Computed values

| Crystal | Symmetry | System | Method | Remark | Net spin moment of the cell [μB] | Largest spin moment on one atom [μB] |
|---|---|---|---|---|---|---|
| yttrium indium iodide YInI6 | - | neutral I vacancy defect in a sheet, 32-atom supercell | PBEsol | - | 1 | 0.289 |
| intermetallic FeAl2 | Fddd | neutral Al vacancy defect, 48-atom supercell | LAK | doubtful: the moment doesn't fit the electron count, so bands are partly filled on this k-mesh | 21.59 | 2.111 |
| cubic ZnTe | - | Ir-for-Zn substitution, substitution level 1/16 | PBEsol | doubtful: the cell isn't fully relaxed | 1.889 | 0.807 |
| La3Mn2Sb3O14 | R-3m | Bi-for-Mn substitution (8-fold site), substitution level 1/4 | PBEsol | doubtful: the moment doesn't fit the electron count, so bands are partly filled on this k-mesh | 14.91 | 4.207 |
| rubidium lithium cadmium sulfide RbLiCdS2 | I-4m2 | Pd-for-Li substitution, substitution level 1/5 | r2SCAN | - | 1 | 0.474 |
| spinel SnGe2N4 | - | neutral Ge vacancy defect, 28-atom supercell | r2SCAN | - | 4 | 0.618 |
| kapellasite (H6Cu3ZnO6Cl2) | - | Cr-for-Cu substitution, substitution level 1/6 | r2SCAN+rVV10 | - | 7 | 2.582 |
| K2RuF2Cl4 | C2/m | neutral H in an interstitial position, 36-atom supercell | r2SCAN+rVV10 | - | 9 | 1.340 |